Simulation summary

CuBi₂CrO₆ in C2/m / r²SCAN / net magnetic moment μ: 0.3 μB per atom
plutonium(III) chloride in P6₃/m, +4.5% biaxial strain in the (0001) plane / PBEsol / lattice constant a: 7.616 Å / c-axis length: 4.000 Å / density ρ: 5.792 g/cc / nearest-neighbor distance averaged over all atoms: 2.807 Å / minimum first-shell coordination distance d_min of Pu: 2.807 Å / d_max from Pu to its first coordination shell: 3.011 Å [experiment: unstrained PuCl3 (hexagonal, P63/m): a = 7.394, c = 4.243 Å, density 5.71 g/cm³ (298 K)]
ordered Rb₂KAu₂Br₀.₅Cl₀.₅ in Imm2 / r²SCAN+D4 (remark: doubtful: it includes the strain energy of another functional's geometry) / mixing energy relative to Rb₆Au₄BrCl and K₆Au₄BrCl in the I4/mmm structure: 4.166 meV per atom
CoCu₂Sn₂ in P3m1, at 16 GPa / r²SCAN / calculated E_gap: 0.0 eV
Zr₃NbPd₈ in C2/m / HSE06 / formation energy per atom: -0.8 eV atom⁻¹
Sr2AgSn in C2 / r²SCAN / lattice constant a: 4.372 Å / b: 12.33 Å / c-axis length: 4.958 Å / density ρ: 4.991 g/cc / nearest-neighbor distance averaged over all atoms: 3.188 Å / mean interatomic distance between tin and its 2 nearest neighbouring atoms: 2.989 Å
As₄Se₅ in P2₁/m / r²SCAN+D3(BJ) / lowest zone-centre optic mode frequency (negative when imaginary): 23.72 1/cm / relative permittivity ε_r (electronic contribution, averaged over directions): 7.487 / isotropically averaged refractive index n(λ → ∞): 2.736
WAl in Fd-3m / r²SCAN (remark: without LO-TO splitting) / ω_max(Γ): 359 1/cm
Ca₂MgPAs in Cmc2₁ / LDA / direction-averaged hole mass m_h (harmonic mean): 2.765 m_0
Ni₂Ag₃ in R3̄m, on the lattice of Pt2Ag3 / PBEsol / average DOS within approximately ±0.2 eV of the Fermi level: 0.985 states/eV per atom / spin polarization ratio near the Fermi energy: -46.94 % / largest on-site spin moment: 0.318 Bohr magnetons
Ba₂Al₃Ag in R3̄m / SevenNet-l3i5 (machine-learned potential) / lowest zone-centre optic mode frequency (negative when imaginary): -47.78 1/cm
Sc₃As₂S in P3̄m1, +1.2% biaxial strain in the (0001) plane / r²SCAN (remark: without LO-TO splitting) / ω_max(Γ): 286 1/cm
diindium selenide in P3̄m1 / PBEsol / lowest zone-centre optic mode frequency (negative when imaginary): 84.91 1/cm
Rb₂PbZnF₆ in Fm3̄m / r²SCAN / formation energy per atom: -2.7 eV atom⁻¹
In3GaP2Sb2 in Cm, at 1 GPa / PBEsol / V/N: 28 Å³ per atom
ordered GaAlTe₁.₅S₀.₅Se in P1 / MACE-MPA-0 (machine-learned potential) / formation energy per atom: -0.6 eV atom⁻¹